Simulation summary

We ran DFT-LDA on Mn5B6 [Cmmm] (spins ferromagnetic) (remark: doubtful: it includes the strain energy of another functional's geometry) and found that its formation energy from the elements is -0.41 eV atom⁻¹.
We ran HSE on PdPbBr6 [R-3m] (on the lattice of PdPbCl6) and found that its calculated minimum vertical band gap is 0.331 eV.
When Zr3Ru2Pt [P4/mmm] (+3% biaxial strain in the (001) plane) is calculated with r²SCAN-L (remark: doubtful), the E_strain is 17.89 meV/atom.
We ran RPA@r²SCAN on TiVCr [Imma] and found that its formation energy from the elements is 0.21 eV atom⁻¹.
We ran GGA-PBEsol on SrCuMnGe2 [I-4m2] and found that its net spin moment is 0.67 μB/atom.
We ran MACE-MPA-0 (machine-learned potential) on Au4AgCuAl2 [R-3m] (+2.25% shear strain between [11-20] and [1-100]) and found that its E_strain is 0.738 meV/atom and its stress in shear is 0.641 GPa.
We ran r²SCAN on Ti2CoCu [I4/mmm] (remark: doubtful) and found that its atomic volume is 13.7 Å3/atom.
We ran GGA-PBEsol on CrMg2AuN [P4/mmm] (remark: not the ground state) and found that its polycrystalline transverse sound velocity is 2.901 km s⁻¹ and its θD from the mean sound velocity is 396.9 K.
We ran r²SCAN+SOC on Sc4CPb2 [I4/mmm] and found that its formation energy from the elements is -0.82 eV atom⁻¹.
We ran HSE on Cs2NaLi2Br5 [P1] and found that its calculated minimum vertical band gap is 5.436 eV.
We ran GGA-PBEsol on NbPd2Al [P63/mmc] and found that its atomic volume is 15.8 Å3/atom.
When In2AlPAs2 [P3m1] (at 1.5 GPa) is calculated with PET-OMat-S+D3(BJ) (machine-learned potential), the atomic volume is 25.0 Å3/atom.
We ran PET-OMAD-S (machine-learned potential) on Be2Si2P3As [C2] and found that its formation energy from the elements is -0.34 eV atom⁻¹.
When BeIn2SiN4 [I-42m] is calculated with PET-OMat-S (machine-learned potential), the lowest q = 0 optical phonon frequency ν_opt (minus sign if imaginary) is 153.7 cm⁻¹.
We ran BLYP on PtCo4Ni3 [Pmm2] and found that its electronic DOS in a window of about ±0.2 eV centered on the Fermi energy is 1.108 states/eV per atom, its spin polarization near EF is -71.53 % and its largest local magnetic moment (spin contribution) is 1.697 μ_B.
When Ca3Ni8In [R3m] (at 20 GPa) is calculated with GGA-PBEsol, the atomic volume is 12.6 Å3/atom.
We ran MACE-MPA-0 (machine-learned potential) on Hf4ZnC3 [P63/mmc] and found that its c44 is 100.6 GPa, its ν (Hill average) is 0.214, its polycrystalline P-wave velocity is 5.162 km s⁻¹, its polycrystalline transverse sound velocity is 3.112 km s⁻¹ and its θD from the mean sound velocity is 420.1 K.
We ran HSE on Mg2HgSe2Te [Cm] and found that its avg. NN distance at the Mg site (4 neighbors) is 2.655 angstrom.
When ZnMoO3 [R-3] is calculated with DFT-LDA (remark: doubtful: it includes the strain energy of another functional's geometry), the formation energy from the elements is -1.92 eV atom⁻¹.
We ran rVV10 on HfTa2VS8 [P2/m] and found that its net spin moment is 0.15 μB/atom.
We ran r²SCAN on ZrTl6 [Fm-3m] and found that its density ρ is 11.10 g/cm3, its average nearest-neighbor distance ⟨dNN⟩ is 3.266 angstrom, its unit-cell edge length a is 9.239 angstrom and its avg. NN distance at the Tl site (10 neighbors) is 3.266 angstrom.
We ran GGA-PBEsol on Mg2ZrCu [I4/mmm] and found that its atomic volume is 18.8 Å3/atom.
We ran v2-sregTM on beta-plumbous oxide (at 4 GPa) and found that its electron effective mass m* is 0.27 mₑ.
We ran r²SCAN+D3(BJ) on InAl3AsSb3 [Amm2] and found that its calculated minimum vertical band gap is 0.750 eV.